Calculated properties

4H-silicon carbide, As substitutional on Si adjacent to the H interstitial, 4H polytype, charge +1, spin 1/2, on the quasi-cubic site of Si, about Cs symmetry, nucleus: Si with 4 C at 1.87 to 1.89 Å, 3.04 Å from the atom with the most spin, mean of 2 alike by HSE06 (remark: this charge is never the stable one; the isotropic part lacks core polarization) -> principal ²⁹Si hyperfine value (smallest in size) -20.0 MHz, principal ²⁹Si hyperfine value (middle in size) -20.6 MHz, principal ²⁹Si hyperfine value (largest in size) -27.1 MHz
Li–V pair (neutral atoms, isolated), most stable electronic state found within the spin-unrestricted approach by scalar-relativistic r2SCAN -> expectation value of S² (0.3 Å apart) 2.00, expectation value of S² (0.35 Å apart) 0.00, expectation value of S² (0.4 Å apart) 0.00, expectation value of S² (0.45 Å apart) 0.00, expectation value of S² (0.5 Å apart) 0.00, expectation value of S² (0.6 Å apart) 0.00